Computed values

When As incorporated on the Se sublattice (next to 2 Mg and 2 Zn) in monoclinic Mg3Zn3S4Se2 in No. 8 (1 out of 6) is calculated with DD-r2SCANH, the theoretical gap between filled and empty levels is 2.164 eV, the net spin moment of the cell is 1 μB and the largest spin moment on one atom is 0.359 μB. We ran HSE on a neutral H interstitial in monoclinic Ba2HgAsBi in No. 9 (30-site supercell) and found that its theoretical gap between filled and empty levels is 0.000 eV. We ran r²SCAN on tetragonal rubidium nickel fluoride Rb2NiF4 in No. 139 and found that its theoretical gap between filled and empty levels is 3.290 eV. When N substituting for S (next to 3 Cd) in PbCd3S4 in Cm (1 in 16) is calculated with GGA-PBEsol, the theoretical gap between filled and empty levels is 0.097 eV. We ran GGA-PBEsol on Au incorporated on the Ni sublattice (4-fold site) in triclinic NiTeO2 in No. 1 (1 out of 8) and found that its theoretical gap between filled and empty levels is 0.059 eV. When the neutral Hg vacancy (next to 4 Te) in triclinic Cd3Hg3SeTe5 in No. 1 (24-site supercell) is calculated with PBEsol+D3, the theoretical gap between filled and empty levels is 0.000 eV. When Re incorporated on the Ge sublattice in pyrite-type GeN2 (1 out of 8) is calculated with HSE, the theoretical gap between filled and empty levels is 1.290 eV, the net spin moment of the cell is 3 μB and the largest spin moment on one atom is 1.741 μB. We ran HSE on the neutral P vacancy (site 1 of 2) in tetragonal ordered Rb0.5Na0.5MgP in No. 99 (24-site supercell) and found that its theoretical gap between filled and empty levels is 0.000 eV.